DFT results

## Nb3Ti4 (space group P2_1/m), neutral V(Ti) center (site 1 of 4), 28-atom cell
DFT-r2SCAN results
average outward breathing displacement of the defect's nearest neighbours: -0.062 Å
largest displacement of a host atom: 0.615 Å

## Y8Sb3PTe4 (space group R-3m), neutral Sb-on-Y antisite (next to 3 Sb and 3 Te), 32-atom cell
DFT-r2SCAN results
average outward breathing displacement of the defect's nearest neighbours: 0.118 Å
largest displacement of a host atom: 0.433 Å

## ScIn2N3 (space group Immm), neutral Sc vacancy, 30-atom cell
DFT-r2SCAN results
average outward breathing displacement of the defect's nearest neighbours: 0.192 Å
largest displacement of a host atom: 0.214 Å

## HfZr3O8 (space group I-42m), neutral Zr-on-Hf antisite, 48-atom cell
DFT-r2SCAN results
average outward breathing displacement of the defect's nearest neighbours: 0.025 Å
largest displacement of a host atom: 0.025 Å

## ordered InP0.75As0.25 (space group I2_12_12_1), neutral V(As) center, 32-atom cell
DFT-r2SCAN results
average outward breathing displacement of the defect's nearest neighbours: -0.267 Å
largest displacement of a host atom: 0.380 Å

## Sn2AgGeAs4 (space group I-42m), neutral V(Ag) center, 32-atom cell
DFT-r2SCAN results
average outward breathing displacement of the defect's nearest neighbours: -0.210 Å
largest displacement of a host atom: 0.224 Å

## Mo3W5Ta (space group P-1), neutral V(Mo) center (site 1 of 4), 36-atom cell
DFT-r2SCAN results
average outward breathing displacement of the defect's nearest neighbours: -0.015 Å
largest displacement of a host atom: 0.029 Å

## CuCsAs (space group C2/m), neutral V(As) center, 36-atom cell
DFT-r2SCAN results
average outward breathing displacement of the defect's nearest neighbours: 0.051 Å
largest displacement of a host atom: 0.166 Å

## ordered CoGe0.5Si0.5 (space group R3), neutral V(Ge) center (site 2 of 2), 32-atom cell
DFT-r2SCAN results
average outward breathing displacement of the defect's nearest neighbours: -0.033 Å
largest displacement of a host atom: 0.172 Å

## Zn7HgS7Te (space group Pm), neutral V(Zn) center (site 1 of 7), 32-atom cell
DFT-r2SCAN results
average outward breathing displacement of the defect's nearest neighbours: 0.029 Å
largest displacement of a host atom: 0.215 Å

## Al4Ga4Mg5 (space group P-1), neutral V(Mg) center (4-fold site), 26-atom cell
DFT-r2SCAN results
average outward breathing displacement of the defect's nearest neighbours: -0.102 Å
largest displacement of a host atom: 0.122 Å

## MnV2ZrO6 (space group R3), neutral Mn-on-Zr antisite, 40-atom cell
DFT-r2SCAN results
average outward breathing displacement of the defect's nearest neighbours: 0.059 Å
largest displacement of a host atom: 0.141 Å

## PtFe3 (space group Pm-3n), neutral V(Pt) center, 32-atom cell
DFT-r2SCAN results
average outward breathing displacement of the defect's nearest neighbours: -0.043 Å
largest displacement of a host atom: 0.045 Å

## Zn6CdMgS8 (space group P-42m), neutral V(Zn) center (site 3 of 3), 32-atom cell
DFT-r2SCAN results
average outward breathing displacement of the defect's nearest neighbours: -0.010 Å
largest displacement of a host atom: 0.054 Å

## Sn2Zr2S7Se (space group Pm), neutral V(S) center (site 5 of 5), 24-atom cell
r2SCAN+D3(BJ) results
average outward breathing displacement of the defect's nearest neighbours: 0.145 Å
largest displacement of a host atom: 0.447 Å

## PtSeTe (space group P2_1/m), neutral Pt(Te) center, 24-atom cell
DFT-PBEsol results
average outward breathing displacement of the defect's nearest neighbours: -0.096 Å
largest displacement of a host atom: 0.540 Å

## AlGa5P5Sb (space group Pmm2), neutral V(P) center (site 4 of 5), 24-atom cell
DFT-r2SCAN results
average outward breathing displacement of the defect's nearest neighbours: -0.087 Å
largest displacement of a host atom: 1.184 Å

## γ-Ni31Si12, neutral V(Si) center (site 5 of 5), 43-atom cell
DFT-r2SCAN results
average outward breathing displacement of the defect's nearest neighbours: -0.092 Å
largest displacement of a host atom: 0.660 Å

## AlFr2Sb2 (space group C2/c), neutral Al(Sb) center, 30-atom cell
DFT-r2SCAN results
average outward breathing displacement of the defect's nearest neighbours: 0.516 Å
largest displacement of a host atom: 0.572 Å

## AlIn3NP3 (space group Cm), neutral Al(In) center (site 2 of 6), 48-atom cell
DFT-r2SCAN results
average outward breathing displacement of the defect's nearest neighbours: -0.144 Å
largest displacement of a host atom: 0.168 Å

## InAu2Mg7 (space group I4/mmm), neutral Mg(Au) center, 50-atom cell
DFT-r2SCAN results
average outward breathing displacement of the defect's nearest neighbours: 0.167 Å
largest displacement of a host atom: 0.246 Å

## InY3O (space group P6_3/mmc), neutral V(O) center, 30-atom cell
DFT-r2SCAN results
average outward breathing displacement of the defect's nearest neighbours: 0.032 Å
largest displacement of a host atom: 0.047 Å

## In5PAsSb3 (space group Imm2), neutral V(In) center (site 3 of 5), 30-atom cell
DFT-r2SCAN results
average outward breathing displacement of the defect's nearest neighbours: -0.454 Å
largest displacement of a host atom: 0.465 Å

## Al8PAs5Sb2 (space group Pm), neutral Al vacancy (site 8 of 8), 48-atom cell
DFT-r2SCAN results
average outward breathing displacement of the defect's nearest neighbours: -0.032 Å
largest displacement of a host atom: 0.125 Å